Calculated properties

compound; system; method; remark; result
amorphous Si3N4 with 4.3 NH2 and 4.3 NH per nm²; reaction N-H* + MoO2(acac)2 → N-MoO(OH)(acac)2* (MoO2(acac)2 = bis(acetylacetonato)dioxomolybdenum), 2.33 nm² cell, gas at 10 Pa; transition-state theory on optB88-vdW//r2SCAN+rVV10; "r2SCAN+rVV10 missed its lab check on sticking probabilities; its edge-sharing tetrahedra may be unusually reactive; one patch of a glass that a learned potential made; the slab has a lower form; with estimated vibrations"; log10 of the forward rate constant from the adsorbed state (s⁻¹) at 250 °C 4.7
non-crystalline SiO2 with 4.1 surface OH groups per square nanometer; "reaction [C2H3O2]* + Hf(OtBu)4 → OtBu* + [C2H3O2]Hf(OtBu)3 (Hf(OtBu)4 = tetrakis(tert-butoxo)hafnium) at a full inhibitor layer of acetic acid (bound by AcOH + OH* → C2H3O2* + H2O; 3.4 per nm²), 1.45 nm² cell, gas at 10 Pa"; transition-state theory on HSE06-D3(BJ)//r2SCAN+rVV10; "not checked against measurements; an unconfirmed saddle; one patch of a glass that a learned potential made; the slab has a lower form; with estimated vibrations"; log10 of the forward rate constant from the adsorbed state (s⁻¹) at 250 °C 0.0
amorphous Al2O3 with 7.2 OH per nm²; reaction O-H* + Ru(EtCp)(dmpd) → O-Ru(dmpd)* + EtCpH (Ru(EtCp)(dmpd) = (2,4-dimethylpentadienyl)(ethylcyclopentadienyl)ruthenium), 1.11 nm² cell, gas at 10 Pa; transition-state theory on HSE06-D3(BJ)//r2SCAN+rVV10; "r2SCAN+rVV10 missed its lab check on sticking probabilities; crowded by its periodic images; one patch of a glass that a learned potential made; the slab has a lower form; with estimated vibrations"; log10 of the forward rate constant from the adsorbed state (s⁻¹) at 250 °C -7.0
amorphous HfO2 with 6.7 OH per nm²; "reaction [C6H5N]H* + HfCp(NMe2)3 → [C6H5N]Hf(C5H5)(NMe2)2* + HNMe2 (HfCp(NMe2)3 = (cyclopentadienyl)tris(dimethylamido)hafnium) at a full inhibitor layer of aniline (bound by aniline + OH* → C6H6N* + H2O; 4.2 per nm²), less one molecule per cell,, 1.19 nm² cell, gas at 10 Pa"; transition-state theory on ωB97M-V//r2SCAN+rVV10; "not checked against measurements; an unconfirmed saddle; one patch of a glass that a learned potential made; with estimated vibrations"; log10 of the forward rate constant from the adsorbed state (s⁻¹) at 250 °C -5.8
bare W(110); "reaction HfCl4 → HfCl3* + Cl* at a full inhibitor layer of methanethiol (bound by MeSH → CH3S* + ½ H2; 8.1 per nm²), less one molecule per cell,, 1.48 nm² cell, gas at 10 Pa"; transition-state theory on optB88-vdW//r2SCAN+rVV10; "not checked against measurements; a higher saddle may lie on the way; a lower path may exist; an unconfirmed saddle; other bonds change too; the inhibitors move aside, over an unknown barrier; the reference layer relaxed to a lower form; with estimated vibrations"; "log10 of the forward rate constant from the adsorbed state (s⁻¹) at 250 °C 11.8; log10 of the gross forward rate per site in s⁻¹ at 250 °C, not corrected for the reverse reaction 3.4"
amorphous MoO3 with 4.1 OH per nm² (a model of molybdenum's native oxide); "reaction [C2H5O]* + MoCl5 → Cl* + [C2H5O]MoCl4 at a full inhibitor layer of ethanol (bound by EtOH + OH* → C2H5O* + H2O; 3.4 per nm²), less one molecule per cell,, 1.46 nm² cell, gas at 10 Pa"; transition-state theory on rev-vdW-DF2//r2SCAN+rVV10; "not checked against measurements; one patch of a glass that a learned potential made; with estimated vibrations"; log10 of the forward rate constant from the adsorbed state (s⁻¹) at 400 °C 6.7
clean ruthenium (0001) surface; "reaction Hf(OtBu)4 → C16H35HfO4* + H* (by C-H scission; Hf(OtBu)4 = tetrakis(tert-butoxo)hafnium) at a full inhibitor layer of butylphosphonic acid (bound by BuPO3H2 → PC4H10O3* + ½ H2; 5.7 per nm²), 1.57 nm² cell, gas at 10 Pa"; transition-state theory on optB88-vdW//r2SCAN+rVV10; "not checked against measurements; a surface atom is drawn up, over an unknown barrier; from a constrained structure, not a true saddle; its electronic state is in doubt; the reference layer relaxed to a lower form; with estimated vibrations"; log10 of the forward rate constant from the adsorbed state (s⁻¹) at 250 °C -72.5